Cu2 In2 S5 Sn1 in P1, triclinic by optB86b-vdW, at 0 K, by one route → spontaneous polarisation 34.3 μC cm⁻²
Bi2FeCrO6 (bismuth iron chromium oxide) in P21, monoclinic by r2SCAN+U, at 0 K, by one route → spontaneous polarisation 56.9 μC cm⁻² [experimental value: Bi2FeCrO6 (phase not stated): spontaneous polarisation 60 μC/cm² (film, along [001], 77 K)]
beta′-MoO3 in P21/c by r2SCAN+U, at 0 K, by one route → spontaneous polarisation 0 μC cm⁻²